Hf3ZrO8 in P-4m2, -1% biaxial strain in the (001) plane by SevenNet-l3i5 (machine-learned potential) → energy difference ΔE with respect to the unstrained lattice 3.925 meV/atom, mean biaxial stress (tension positive) -5.555 GPa
sulvanite Cu3VS4 by evGW@r2SCAN → calculated min. direct gap 2.813 eV
GaAlNAs in Pmm2 by HSE06 → calculated Eg 0.0 eV
Cs2CrBr6 in Fm-3m, +3% uniaxial strain along [110], other dimensions held by r²SCAN → DOS within ~0.2 eV of EF 1.674 states/eV per atom, electron spin polarization in an energy window around EF 50.26 %, highest spin magnetic moment among all atomic sites 2.909 Bohr magnetons, energy difference ΔE with respect to the unstrained lattice 1.364 meV/atom, σ (uniaxial, tension positive) 0.475 GPa